| formula | system | functional | remark | result |
|---|---|---|---|---|
| pristine β-Si3N4(0001) | etch step *Si + *NH2 + HBr(g) → *Si-Br + NH3(g) (HBr turning NH2 into NH3; once the site has reacted with 2 HBr), supercell cross-section 1.50 nm² | RPBE//r²SCAN+rVV10 | not checked against measurements; the surface is metastable, as it has a lower form | initial-state adsorption energy Ead (negative for binding) -0.22 eV; final-state energy relative to the separated reactants (products still adsorbed) -1.46 eV |
| amorphous In-Ga-O with In:Ga = 1:2 | Ga atom (bonded to 5 O; to 4 O without the defect; 3.85 Å from the defect) at an O vacancy holding one H (charge +1; as H on metal; the missing O was bonded to 3 Ga; nearest metals Ga at 1.7 Å, Ga at 1.9 Å, Ga at 2.2 Å, In at 3.2 Å and Ga at 3.7 Å) | DFT-r2SCAN | not checked against measurements; a learned potential made the glass; includes a lasting rearrangement of the glass; without the cell's charged background, about 0.2 eV higher per unit of positive charge; with the core hole its sign may differ | initial-state ΔBE(Ga 1s) vs. the Ga mean in the defect-free film -0.10 eV; initial-state gallium 1s core-electron binding energy minus that of the same atom without the defect -0.26 eV |
| glassy Ga2O3 | Ga atom (bonded to 4 O; 2.66 Å from the defect) at interstitial H (charge -1; as a hydroxyl; nearest metals Ga at 2.4 Å, Ga at 2.5 Å, Ga at 2.7 Å, Ga at 2.7 Å and Ga at 2.8 Å) | HSE06 on r²SCAN geometries | such values missed their lab check; a learned potential made the glass; metals trap two of the electrons | NQCC C_Q for Ga-71 -15.2 MHz |
| lone Co adatom on two epitaxial Pd monolayers strained to the in-plane lattice of the underlying Mo(110) | - | RPBE | the same calculation in r2SCAN+rVV10 missed its lab check on metal adatoms; probably depends on the cell's size; the added element's arrangement is assumed | adsorption energy relative to the free atom (negative = bound) -3.246 eV |